Relaxed structures from a DFT study of the gas-phase protolysis WOF4 + (CH3)2NNH2 → WO(CH3N(CH3)NH)F3 + HF

They can include metastable forms and fragments. Learned potentials proposed many of the starting structures.

The reactants' complex (2 C, 4 F, 8 H, 2 N, 1 O and 1 W atoms, singlet), relaxed in ωB97X-D3(BJ):
18
pbc="F F F"
W -0.842 -1.29 1.289
F 0.865 -1.169 2.053
F -2.278 -0.932 0.154
F -0.195 -2.507 0.044
F -1.227 0.333 2.132
O -1.564 -2.352 2.366
C 0.192 1.627 0.104
H 0.651 1.741 1.093
H -0.863 1.921 0.171
H 0.709 2.278 -0.624
N 0.291 0.218 -0.323
C -0.296 0.057 -1.666
H 0.269 0.662 -2.397
H -0.241 -1 -1.952
H -1.342 0.386 -1.65
N 1.659 -0.197 -0.426
H 2.021 -0.321 0.513
H 2.19 0.545 -0.881
